Simulation summary

formula, system, method, remark, result
amorphous HfO2 with 6.7 OH/nm², "reaction O-H* + Ge2H6 → O-GeH3* + GeH4, 1.19 nm² cell, gas at 10 Pa", transition-state theory on r2SCAN+rVV10, not checked against measurements; one patch of a glass that a learned potential made, "Arrhenius activation energy for product desorption into the gas phase at 250 °C 0.32 eV; log₁₀ of the Arrhenius prefactor for desorption of the gaseous reaction product, in s⁻¹, at 250 °C 14.0; log10 of the desorption rate constant of the gaseous product in s⁻¹ at 250 °C 10.9"
amorphous Al2O3 with 7.2 OH per nm², "reaction [C6H6N]* + ZnEt2 → Et* + [C6H6N]ZnEt (ZnEt2 = diethylzinc) at a full inhibitor layer of aniline (bound by aniline + OH* → C6H6N* + H2O; 4.5 per nm²), 1.11 nm² cell", HSE06-D3(BJ)//r2SCAN+rVV10, not checked against measurements; one patch of a glass that a learned potential made; the slab has a lower form, "ΔE, separated reactants → adsorbed products 1.97 eV; E(separated products) − E(separated reactants) 0.70 eV"
(101)-oriented α-cristobalite SiO2 with single ≡Si–OH groups at a surface concentration of 4.9 nm⁻², "tricarbonyl(trimethylenemethane)ruthenium adsorbed on a full inhibitor layer of (dimethylamino)trimethylsilane (bound by SiMe3(NMe2) + H* → SiC3H9* + C2H7N; 2.5 per nm²), less one molecule per cell,, 1.63 nm² cell, gas at 10 Pa", transition-state theory on ωB97M-V//r2SCAN+rVV10, not checked against measurements; with estimated vibrations, "log10 of the equilibrium site occupancy (fraction of sites) by the intact molecule at 250 °C, neglecting reactions -6.8"
"O-precovered Mo(110) (θ = 0.5 ML, threefold hollows, 2×1 structure)", "reaction [C6H6N]* + HfCl4 → Cl* + [C6H6N]HfCl3* at a full inhibitor layer of aniline (bound by aniline → C6H6N* + ½ H2; 3.9 per nm²), less one molecule per cell,, 1.82 nm² cell", optB88-vdW//r2SCAN+rVV10, not checked against measurements, "ΔE, separated reactants → adsorbed products -0.39 eV; E(separated products) − E(separated reactants) 1.90 eV"
Cu(111) (clean surface), "reaction HfCp(NMe2)3 → Hf(C5H5)(NMe2)2* + NMe2* (HfCp(NMe2)3 = (cyclopentadienyl)tris(dimethylamido)hafnium) at a full inhibitor layer of (dimethylamino)dimethyl(octyl)silane (bound by SiMe2(nOct)(NMe2) → SiC12H28N* + ½ H2; 1.3 per nm²), 1.48 nm² cell", r2SCAN+rVV10, not checked against measurements; an unconfirmed saddle, "energy of the transition state with respect to the separated reactants 1.74 eV; surface reaction barrier starting from the adsorbed state 2.51 eV; transition-state destabilization by the inhibitor (positive if raised), inhibited minus uninhibited surface at their respective best sites 2.51 eV"
(2×2)-O/Ru(0001) with 1/4 ML of O at hcp sites, "reaction [C4H9S]* + Ru(EtCp)2 → EtCp* + [C4H9S]Ru(EtCp) (Ru(EtCp)2 = bis(ethylcyclopentadienyl)ruthenium) at a full inhibitor layer of butanethiol (bound by BuSH → C4H9S* + ½ H2; 5.7 per nm²), 1.76 nm² cell", r2SCAN+rVV10, "not checked against measurements; a surface atom is drawn up, over an unknown barrier; from a constrained structure, not a true saddle", energy of the transition state with respect to the separated reactants 7.39 eV; surface reaction barrier starting from the adsorbed state 7.93 eV
pristine (110) surface of NiAl, "reaction HfCp(NMe2)3 → C11H22HfN3* + H* (by C-H scission; HfCp(NMe2)3 = (cyclopentadienyl)tris(dimethylamido)hafnium), 0.92 nm² cell", optB88-vdW//r2SCAN+rVV10, r2SCAN+rVV10 missed its lab check on barriers; crowded by its periodic images, surface reaction barrier starting from the adsorbed state 1.39 eV
pristine (100) surface of TiN, "reaction MoCl5 → MoCl4* + Cl* at a full inhibitor layer of iodoethane (bound by EtI → C2H5* + I*; 1.7 per nm²), 1.78 nm² cell", r2SCAN+rVV10, "its electronic state is in doubt; the inhibitors move aside, over an unknown barrier", net Bader charge of the reacting Ti atom at the TS 1.80 e; net Bader charge of the reacting Mo atom at the TS 1.43 e; net Bader charge of the reacting Cl atom at the TS -0.65 e